Computed values

tetragonal YFe2SiP (space group I4mm, no. 107), nickel-on-iron substitution (NiFe), site fraction 1/10 by r2SCAN => substitution energy -0.73 eV
tetragonal BaCaNi2Si2 (space group P4mm, no. 99), potassium-on-barium substitution (KBa), site fraction 1/4 by HSE06 => substitution energy 1.27 eV
monoclinic NbW3S7Se (space group Cm, no. 8), antimony-on-sulfur substitution (SbS) (site 4 of 7), site fraction 1/14 by r²SCAN-L (remark: doubtful: it includes the strain energy of another functional's geometry) => substitution energy 2.52 eV
tetragonal Pd9Cu2Bi (space group P4/mmm, no. 123), nickel-on-palladium substitution (NiPd) (site 2 of 4), site fraction 1/18 by SevenNet-0 (machine-learned potential) => substitution energy 0.15 eV